non-crystalline Ga-Zn oxide of metal composition Ga:Zn = 1:5, nearest metal to an H on metal at an O vacancy holding one H (charge -1; with two electrons trapped on metals) by LAK on r²SCAN geometries (remark: such values missed their lab check; a learned potential made the glass; some sites may ionize in a larger cell; some sites aren't minima in HSE06; most sites are probably less stable than at charge +1) → absolute ⁶⁷Zn C_Q (mean of 19 sites where that metal is Zn) 19.5 MHz, lower end of the range of ⁶⁷Zn C_Q magnitudes across 19 sites occupied by zinc 10.8 MHz, max abs(C_Q) of ⁶⁷Zn over 19 sites where the atom is Zn 40.1 MHz, variability (1 SD) in the magnitude of the ⁶⁷Zn QCC (C_Q) across 19 Zn-occupied sites 6.9 MHz, ⁶⁷Zn NQCC magnitude abs(C_Q), averaged over the 4 sites where it is bonded to 2 O and 1 H 15.6 MHz, ⁶⁷Zn NQCC magnitude abs(C_Q), averaged over the 14 sites where it is bonded to 3 O and 1 H 19.1 MHz
amorphous In-Ga-Zn oxide (In:Ga:Zn = 3:1:1), nearest metal to an H on metal at an O vacancy holding two H (charge 0) by DFT-r2SCAN (remark: such values missed their lab check; a learned potential made the glass; some sites aren't minima in HSE06; some sites include a lasting rearrangement of the glass) → absolute ⁶⁷Zn C_Q (mean of 7 sites where that metal is Zn) 16.1 MHz, lower end of the range of ⁶⁷Zn C_Q magnitudes across 7 sites occupied by zinc 9.6 MHz, max abs(C_Q) of ⁶⁷Zn over 7 sites where the atom is Zn 21.6 MHz, variability (1 SD) in the magnitude of the ⁶⁷Zn QCC (C_Q) across 7 Zn-occupied sites 4.7 MHz
amorphous phase of InGaZnO4 (270 K/ps quench), metal atom (of those within 4 Å) whose 1s level changes most at interstitial H (charge +1) by HSE06 on r²SCAN geometries (remark: such values missed their lab check; a learned potential made the glass; some sites include a lasting rearrangement of the glass) → absolute ⁶⁷Zn C_Q (mean of 13 sites where that metal is Zn) 34.4 MHz, lower end of the range of ⁶⁷Zn C_Q magnitudes across 13 sites occupied by zinc 16.6 MHz, max abs(C_Q) of ⁶⁷Zn over 13 sites where the atom is Zn 53.1 MHz, variability (1 SD) in the magnitude of the ⁶⁷Zn QCC (C_Q) across 13 Zn-occupied sites 12.2 MHz, magnitude of the ⁶⁷Zn quadrupole coupling constant C_Q (e²qQ/h), mean of 8 sites bonded to 4 O 29.2 MHz
amorphous In-Ga-Zn oxide (In:Ga:Zn = 1:1:4), metal with a share of the trapped electrons at interstitial H (charge -1; with two electrons trapped on metals) by HSE06 on r²SCAN geometries (remark: such values missed their lab check; a learned potential made the glass; most sites may ionize in a larger cell; most sites include a lasting rearrangement of the glass; most sites are probably less stable than at charge +1) → absolute ⁶⁷Zn C_Q (mean of 15 sites where that metal is Zn) 18.4 MHz, lower end of the range of ⁶⁷Zn C_Q magnitudes across 15 sites occupied by zinc 12.2 MHz, max abs(C_Q) of ⁶⁷Zn over 15 sites where the atom is Zn 31.9 MHz, variability (1 SD) in the magnitude of the ⁶⁷Zn QCC (C_Q) across 15 Zn-occupied sites 6.0 MHz